Simulation summary

1. SiH2Cl2 adsorbed on Ru(0001), with a quarter layer of O in hcp hollows (2×2), coverage 0.99 per nm², intact: rev-vdW-DF2 (remark: at best metastable, as a reacted form is lower in r2SCAN+rVV10) shortest bond from adsorbate Cl to surface Ru 2.56 Å
2. (2×1) reconstruction of clean Si(001), band of the antisymmetric Ge-H stretch of GeH2 bonded to Ge (one mode per cell) at the reacting site after the step Ge2H6(g) → Ge2H5* + H* (at neighbouring atoms of two dimers in one row (bare Si and bare Si)), computational cell 2.4 nm² in area: rev-vdW-DF2 (remark: the product may have lower forms) mean length of the stretching bonds 1.539 Å
3. zinc-blende GaP [F-43m], N on P's site, neutral, 1e20 defects/cm³: r2SCAN + T-matrix and Boltzmann transport (remark: this method missed its lab check) reduction of the lattice thermal conductivity at 300 K 23 %, added thermal resistivity at 300 K 2.9 m K/kW
4. zinc-blende InP [F-43m], vacancy of In next to interstitial H, charge -2, atom: P with 1 H at 1.42 Å and 3 In at 2.56 Å, 1.4 Å from the defect: r2SCAN ΔSCF (remark: such values missed their lab check, which had only other elements; one k-point can split like atoms by about 0.3 eV) core-level P 2p binding-energy shift (relative to the perfect crystal) 0.03 eV, initial-state part of the P 2p shift (relative to the perfect crystal) -0.24 eV, final-state (screening) part of the P 2p shift (relative to the perfect crystal) 0.27 eV
5. AlH2(iPr-amd) adsorbed on Al/Ni-terminated NiAl(110), iPr-amd: N,N'-diisopropylacetamidinate: rev-vdW-DF2 (remark: this method missed its lab check on binding energies) harmonic free energy of adsorption at 10 Pa (200 °C) -0.86 eV, harmonic free energy of adsorption at 10 Pa (300 °C) -0.57 eV, harmonic free energy of adsorption at 10 Pa (400 °C) -0.29 eV
6. gaseous Mo(NtBu)2Cl2, name: bis(tert-butylimido)dichloromolybdenum: binary-encounter-Bethe (BEB) theory on Hartree-Fock orbitals with an ωB97M-V threshold (remark: not checked against measurements; Hartree-Fock's electronic state may differ from DFT's) total electron-impact ionization cross section at 70 eV 33.6 Å², total electron-impact ionization cross section at 100 eV 32.9 Å², total electron-impact ionization cross section at 200 eV 26.3 Å², total electron-impact ionization cross section at 500 eV 15.5 Å², total electron-impact ionization cross section at 1000 eV 9.42 Å²
7. Cl interstitial in amorphous InGaZnO₄, charge -1, as a chloride ion, with Cl bonded to Zn at 2.35 Å, Ga at 2.58 Å, In at 2.93 Å, In at 2.98 Å: r2SCAN (remark: a learned potential made the glass) highest harmonic wavenumber of the defect's atoms, with the host held 248 cm-1, Bader charge of that Cl -0.69 e
8. amorphous 4:2:3 indium-gallium-zinc oxide, In atom (bonded to 6 O at 2.05 to 2.26 Å), no defects, quench #2: LAK on r2SCAN geometries (remark: such values missed their lab check, which had only other elements; a learned potential made the glass) quadrupole coupling C_Q of ¹¹⁵In -122 MHz
9. elementary step SiCl₄* → SiCl₃* + Cl* over the silicon-terminated (021) facet of C49-phase TiSi₂ (axis convention a < c < b): harmonic transition-state theory on rev-vdW-DF2 (remark: this method missed its lab check on barriers; DFT didn't follow the whole path) log10 of the forward rate constant in s⁻¹ (200 °C) 6.8, log10 of the forward rate constant in s⁻¹ (300 °C) 7.8, log10 of the forward rate constant in s⁻¹ (400 °C) 8.4, log10 of the backward rate constant in s⁻¹ (300 °C, per site at unit coverages) -2.6, log10 of the reaction probability per collision from the gas (300 °C) -5.2
10. gas-phase reaction SiH2Cl2 + NH3 → SiH2Cl(NH2) + HCl: ωB97M-V//PBE0-D3(BJ) reaction enthalpy at 298 K 26.6 kJ/mol, Gibbs energy of reaction at 298 K and 1 bar 26 kJ/mol, Gibbs energy of reaction at 500 K and 1 bar 25 kJ/mol, Gibbs energy of reaction at 700 K and 1 bar 24 kJ/mol
11. isolated Al atom on pristine W₂N(001) (tetragonal, prototype β-Mo₂N), not reacted with the substrate: PBEsol (remark: the same calculation in r2SCAN+rVV10 missed its lab check; the surface is metastable, as it has a lower form) binding energy against the free atom (positive if bound) 4.51 eV
12. clean tungsten (110) surface, reaction Ru(tmm)(CO)3 → C7H5O3Ru* + H* (by C-H scission; Ru(tmm)(CO)3 = tricarbonyl(trimethylenemethane)ruthenium) at a full inhibitor layer of 3-hexyne (bound by hexyne → C6H9* + ½ H2; 3.4 per nm²), less one molecule per cell,, 1.48 nm² periodic slab, gas held at 10 Pa: transition-state theory on r2SCAN+rVV10 (remark: not checked against measurements; with estimated vibrations) Arrhenius activation energy of the reaction from the adsorbed state (250 °C) 0.83 eV, log10 of the prefactor of the reaction from the adsorbed state in s⁻¹ (250 °C) 13.1, log10 of the rate constant of the reaction from the adsorbed state in s⁻¹ (250 °C) 5.1, log10 of the reverse rate constant in s⁻¹ (250 °C) 5.0, log10 of the reaction probability per collision (250 °C) -2.8